## Sr2SnRuO6 (P4/mmm)
LDA results
calculated E_gap: 0.00 eV

## HfZrS2Se2 (Cm)
PBE results
calculated E_gap: 0.49 eV

## α-cristobalite SiO2 (P41212)
HSE06 results
calculated E_gap: 7.40 eV
measured: SiO2 (amorphous, fused silica): band gap 9.0 eV (298 K)

## rhombohedral InAlO₃ (R3c, no. 161), fixed GaAlO₃ cell
AM05 results
calculated E_gap: 2.94 eV

## monoclinic Hf₂Zr₄C₃N₃ (C2/m, no. 12), +2.4% biaxial strain parallel to (100)
PBEsol results
calculated E_gap: 0.00 eV

## Gd2O3 (P-3m1), on the lattice of La2O3
WC results
calculated E_gap: 2.55 eV
measured: unstrained Gd2O3 (Ia-3): band gap 5.3 eV (approximate)

## tetragonal ordered KGeCl₁.₅Br₁.₅ (P4̄m2, no. 115)
LDA results
calculated E_gap: 0.33 eV

## tetragonal ordered Ba₀.₅Sr₀.₅TiO₃ (I4mm, no. 107)
revPBE results
calculated E_gap: 1.83 eV
measured: Ba0.5Sr0.5TiO3 (alloy, Pm-3m): optical gap 3.96 eV (film)

## AlN, -0.5% uniaxial deformation along [11̄00]
r2SCAN results
calculated E_gap: 4.94 eV
measured: unstrained AlN (P63mc): band gap 6.0 eV (direct)

## Na2YAuCl6 (Fm-3m), at 4 GPa
HSE06 results
calculated E_gap: 2.97 eV

## orthorhombic K₂AgBi (Cmcm, no. 63), uniaxial [100] strain of +1.5%, laterally clamped
HSE06@PBE results
calculated E_gap: 1.13 eV

## rhombohedral ordered In₀.₄Al₀.₆N (R3̄m, no. 166)
revPBE results
calculated E_gap: 2.12 eV